First-principles data

compound	system	theory	remark	minimum Cl-Co distance from the solute [Å]	minimum Cl-Ru distance from the solute [Å]	minimum Cl-Si distance from the solute [Å]	Q$_{Bader}$(Cl solute) [e]	Voronoi polyhedral volume of the Cl solute atom [Å^3]
substitutional Cl_Si at the coincidence boundary between B20 CoSi (001) and Ru (0001)	lowest-energy site, 1 solute per 0.96 nm², 5:15 coincidence of surface cells, 11.6° rotation, Ru strained 2.5% and -1.4%	r2SCAN meta-GGA	an idealized interface, with no sites tried inside the Ru; r2SCAN probably overstates its magnetism; may not be fully relaxed; the host has moments that may be an artifact; the interface was relaxed in a higher electronic state	2.11	2.36	2.73	-0.55	13.1